Calculated properties

TiSi2 [Fddd], N trapped at a vacancy of Ti, N next to 2 Si; r²SCAN; N LVM energy (lowest of 3 modes, fixed host): 29 meV; second-lowest of the three local vibrational mode energies of N (host atoms fixed): 61 meV; vibrational quantum hν of N in a rigid host (stiffest of three modes): 99 meV
Ir [#225], N–vacancy complex, N adjacent to 3 Ir; r²SCAN; N LVM energy (lowest of 3 modes, fixed host): 60 meV; second-lowest of the three local vibrational mode energies of N (host atoms fixed): 60 meV; vibrational quantum hν of N in a rigid host (stiffest of three modes): 69 meV